Calculated properties

compound; symmetry; theory; bulk modulus [GPa]
ZrTi3Nb3; P2_1/m, #11; DFT-PBEsol; 129